With DFT-PBEsol, we obtain for Mn4FePtNi4 [P4/m, tetragonal] a c13 of 143.1 GPa, a c33 of 234.9 GPa, a c44 of 101.0 GPa, a maximum local spin moment of 3.455 Bohr magnetons, a VRH Poisson's ratio of 0.341 and a longitudinal acoustic velocity (polycrystalline average) of 5.162 km s⁻¹.

With DFT-PBEsol, we obtain for Fe6CoPt2Ni [P4mm, tetragonal] a c13 of 191.3 GPa, a c33 of 264.5 GPa, a c44 of 128.6 GPa, a maximum local spin moment of 2.951 Bohr magnetons, a VRH Poisson's ratio of 0.321 and a longitudinal acoustic velocity (polycrystalline average) of 5.307 km s⁻¹.

With vdW-DF-cx, we obtain for SnZnS2 [P63mc, hexagonal] a c13 of 33.34 GPa, a c33 of 110.5 GPa, a c44 of 14.73 GPa and a VRH Poisson's ratio of 0.342.

With DFT-r2SCAN, we obtain for Ir4CoAl5 [P4/mmm, tetragonal] a c13 of 162.7 GPa, a c33 of 349.4 GPa, a c44 of 145.5 GPa, a maximum local spin moment of 0.794 Bohr magnetons, a VRH Poisson's ratio of 0.261 and a longitudinal acoustic velocity (polycrystalline average) of 5.797 km s⁻¹.

With DFT-PBEsol, we obtain for TiCo5Al4 [P4/mmm, tetragonal] a c13 of 136.4 GPa, a c33 of 314.4 GPa, a c44 of 128.8 GPa, a maximum local spin moment of 0.205 Bohr magnetons, a VRH Poisson's ratio of 0.286 and a longitudinal acoustic velocity (polycrystalline average) of 7.037 km s⁻¹.

Calculations on TlCdF2Cl [P4mm, tetragonal] with DFT (LDA) yield a c13 of 42.10 GPa, a c33 of 41.49 GPa, a c44 of 3.88 GPa and a VRH Poisson's ratio of 0.400.

Calculations on Ga3AlN3P [R3m, rhombohedral] with PBEsol+D3(BJ) yield a c13 of 90.12 GPa, a c33 of 302.5 GPa, a c44 of 66.43 GPa, a VRH Poisson's ratio of 0.292 and a calculated Vickers hardness (empirical relation) of 11.76 GPa.

Calculations on In2Al3Sb5 [I-4m2, tetragonal] with DFT-PBEsol yield a c13 of 37.61 GPa, a c33 of 71.10 GPa, a c44 of 32.47 GPa, a VRH Poisson's ratio of 0.280, a calculated Vickers hardness (empirical relation) of 3.828 GPa and a longitudinal acoustic velocity (polycrystalline average) of 4.120 km s⁻¹.

Calculations on MgZrZn2 [P4/mmm, tetragonal] with DFT-PBEsol yield a c13 of 69.54 GPa, a c33 of 96.25 GPa, a c44 of 79.36 GPa, a VRH Poisson's ratio of 0.284, a longitudinal acoustic velocity (polycrystalline average) of 4.789 km s⁻¹ and a transverse sound velocity vt of the polycrystalline aggregate of 2.632 km s⁻¹.

Calculations on Pt2Ni5 [I4/mmm, tetragonal] with DFT-PBEsol yield a c13 of 208.8 GPa, a c33 of 259.9 GPa, a c44 of 137.7 GPa, a maximum local spin moment of 0.695 Bohr magnetons, a VRH Poisson's ratio of 0.330 and a longitudinal acoustic velocity (polycrystalline average) of 5.146 km s⁻¹.

With DFT-PBEsol, we obtain for Cd4ZnS5 [R3m, rhombohedral] a c13 of 45.49 GPa, a c33 of 108.0 GPa, a c44 of 16.63 GPa, a VRH Poisson's ratio of 0.362, a longitudinal acoustic velocity (polycrystalline average) of 4.330 km s⁻¹ and a transverse sound velocity vt of the polycrystalline aggregate of 2.014 km s⁻¹.

Calculations on MnFe2CoNi2 [P4mm] with DFT-PBEsol yield a c13 of 177.9 GPa, a c33 of 370.0 GPa, a c44 of 165.5 GPa, a maximum local spin moment of 2.448 Bohr magnetons, a VRH Poisson's ratio of 0.271 and a longitudinal acoustic velocity (polycrystalline average) of 6.640 km s⁻¹.

With DFT-PBEsol, we obtain for Ba2Ag [I4/mmm, tetragonal] a c13 of 9.30 GPa, a c33 of 26.92 GPa, a c44 of 9.31 GPa, a VRH Poisson's ratio of 0.252, a longitudinal acoustic velocity (polycrystalline average) of 2.435 km s⁻¹ and a transverse sound velocity vt of the polycrystalline aggregate of 1.403 km s⁻¹.

Calculations on W2Fe3P [P63/mmc, hexagonal] with DFT-PBEsol yield a c13 of 203.1 GPa, a c33 of 389.8 GPa, a c44 of 127.5 GPa, a maximum local spin moment of 0.733 Bohr magnetons, a VRH Poisson's ratio of 0.332 and a longitudinal acoustic velocity (polycrystalline average) of 5.728 km s⁻¹.

Calculations on SrCa2O3 [P-3m1, trigonal] with DFT (LDA) yield a c13 of 70.49 GPa, a c33 of 218.1 GPa, a c44 of 85.51 GPa, a VRH Poisson's ratio of 0.229, a longitudinal acoustic velocity (polycrystalline average) of 7.267 km s⁻¹ and a transverse sound velocity vt of the polycrystalline aggregate of 4.309 km s⁻¹.

With DFT-PBEsol, we obtain for PtAuCuIn [I-4m2, tetragonal] a c13 of 147.0 GPa, a c33 of 215.0 GPa, a c44 of 45.09 GPa, a VRH Poisson's ratio of 0.395, a longitudinal acoustic velocity (polycrystalline average) of 3.851 km s⁻¹ and a transverse sound velocity vt of the polycrystalline aggregate of 1.606 km s⁻¹.

With DFT-r2SCAN, we obtain for Gd7RuI12 [R-3, rhombohedral] (remark: doubtful: the cell isn't fully relaxed) a c13 of 9.86 GPa, a c33 of 31.58 GPa, a c44 of 7.15 GPa, a maximum local spin moment of 7.317 Bohr magnetons and a VRH Poisson's ratio of 0.278.

Calculations on Zr2CrZn [P4/mmm, tetragonal] with DFT-PBEsol yield a c13 of 99.29 GPa, a c33 of 156.8 GPa, a c44 of 20.89 GPa, a VRH Poisson's ratio of 0.382, a longitudinal acoustic velocity (polycrystalline average) of 4.860 km s⁻¹ and a transverse sound velocity vt of the polycrystalline aggregate of 2.125 km s⁻¹.

Calculations on Ti2Ta [P6/mmm, hexagonal] with DFT-PBEsol yield a c13 of 89.52 GPa, a c33 of 297.4 GPa, a c44 of 33.15 GPa, a VRH Poisson's ratio of 0.373, a longitudinal acoustic velocity (polycrystalline average) of 4.745 km s⁻¹ and a transverse sound velocity vt of the polycrystalline aggregate of 2.134 km s⁻¹.

Calculations on MgHg2Zn2Te5 [I-4m2, tetragonal] with DFT-PBEsol yield a c13 of 36.78 GPa, a c33 of 57.50 GPa, a c44 of 22.01 GPa, a VRH Poisson's ratio of 0.333, a longitudinal acoustic velocity (polycrystalline average) of 3.226 km s⁻¹ and a transverse sound velocity vt of the polycrystalline aggregate of 1.614 km s⁻¹.

With DFT-PBEsol, we obtain for CsKPdH2 [I4mm] a c13 of 10.57 GPa, a c33 of 12.61 GPa, a c44 of 3.24 GPa, a VRH Poisson's ratio of 0.320, a longitudinal acoustic velocity (polycrystalline average) of 2.310 km s⁻¹ and a transverse sound velocity vt of the polycrystalline aggregate of 1.190 km s⁻¹.

With DFT-PBEsol, we obtain for Fe2PtPd [P4/mmm] a c13 of 160.1 GPa, a c33 of 319.3 GPa, a c44 of 125.0 GPa, a maximum local spin moment of 2.939 Bohr magnetons, a VRH Poisson's ratio of 0.294 and a longitudinal acoustic velocity (polycrystalline average) of 5.230 km s⁻¹.

With DFT-PBEsol, we obtain for SrMg2Pt [R3m, rhombohedral] a c13 of 23.55 GPa, a c33 of 47.54 GPa, a c44 of 15.01 GPa, a VRH Poisson's ratio of 0.328, a longitudinal acoustic velocity (polycrystalline average) of 3.411 km s⁻¹ and a transverse sound velocity vt of the polycrystalline aggregate of 1.727 km s⁻¹.

Calculations on NiAu2Zn [P4mm, tetragonal] with DFT-PBEsol yield a c13 of 161.4 GPa, a c33 of 166.6 GPa, a c44 of 60.39 GPa, a VRH Poisson's ratio of 0.412, a longitudinal acoustic velocity (polycrystalline average) of 3.739 km s⁻¹ and a transverse sound velocity vt of the polycrystalline aggregate of 1.447 km s⁻¹.

With DFT-PBEsol, we obtain for Cs2PbCl2Br2 [I4/mmm, tetragonal] a c13 of 7.23 GPa, a c33 of 30.37 GPa, a c44 of 3.51 GPa, a VRH Poisson's ratio of 0.323, a longitudinal acoustic velocity (polycrystalline average) of 2.503 km s⁻¹ and a transverse sound velocity vt of the polycrystalline aggregate of 1.279 km s⁻¹.

Calculations on FeBiO4 [I41md, tetragonal] with DFT-PBEsol yield a c13 of 92.62 GPa, a c33 of 374.3 GPa, a c44 of 48.04 GPa, a maximum local spin moment of 2.553 Bohr magnetons, a VRH Poisson's ratio of 0.345 and a longitudinal acoustic velocity (polycrystalline average) of 4.665 km s⁻¹.

With DFT-PBEsol, we obtain for Ti2NAs [R3m, rhombohedral] a c13 of 135.0 GPa, a c33 of 356.7 GPa, a c44 of 158.1 GPa, a VRH Poisson's ratio of 0.234, a longitudinal acoustic velocity (polycrystalline average) of 7.684 km s⁻¹ and a transverse sound velocity vt of the polycrystalline aggregate of 4.527 km s⁻¹.

With DFT-r2SCAN, we obtain for Fe6Pt3PdNi2 [P4/mmm, tetragonal] a c13 of 161.4 GPa, a c33 of 287.9 GPa, a c44 of 100.7 GPa, a maximum local spin moment of 3.236 Bohr magnetons and a VRH Poisson's ratio of 0.323.

Calculations on Zn2GaPN4 [I-4, tetragonal] with DFT-PBEsol yield a c13 of 156.5 GPa, a c33 of 276.5 GPa, a c44 of 147.2 GPa, a VRH Poisson's ratio of 0.273, a longitudinal acoustic velocity (polycrystalline average) of 7.694 km s⁻¹ and a transverse sound velocity vt of the polycrystalline aggregate of 4.300 km s⁻¹.

Calculations on RbScHgF6 [P312] with SOGGA yield a c13 of 18.22 GPa, a c33 of 22.76 GPa, a c44 of 10.70 GPa and a VRH Poisson's ratio of 0.345.

Calculations on LaIrCoO6 [P312] with DFT-PBEsol yield a c13 of 112.2 GPa, a c33 of 170.9 GPa, a c44 of 54.79 GPa, a maximum local spin moment of 0.819 Bohr magnetons, a VRH Poisson's ratio of 0.356 and a longitudinal acoustic velocity (polycrystalline average) of 5.495 km s⁻¹.

Calculations on PdFeOTe [P4/nmm, tetragonal] with DFT-PBEsol yield a c13 of 28.83 GPa, a c33 of 160.2 GPa, a c44 of 10.73 GPa, a maximum local spin moment of 2.767 Bohr magnetons and a VRH Poisson's ratio of 0.359.